Computed values

Q: What does GGA-PBEsol give for NiWO4 (P2/c) (remark: not the ground state)?
A: The theoretical band gap is 0.37 eV.
As measured, it has a band gap of 2.97 eV (wolframite).

Q: What does r2SCAN+rVV10 give for 4H-SnS2 (P63mc)?
A: The V/N is 23.1 Å³ per atom.

Q: What does r2SCAN+rVV10 give for ZrSn2Se6 (C2/m)?
A: The E_f is -0.78 eV/atom.

Task: estimate the PET-OMAD-S (machine-learned potential) result for ZrWAg (P4/nmm).
Answer: stiffness matrix element C44 78.89 GPa, VRH Poisson's ratio 0.351, polycrystalline P-wave velocity 4.230 km s⁻¹, isotropic aggregate VS 2.024 km s⁻¹ and Debye temperature derived from elastic moduli 259.4 K